{"formula": "tetragonal Ta3MoC4", "sg": "No. 139", "xc": "r²SCAN+SOC", "volume [Å³/atom]": 10.9}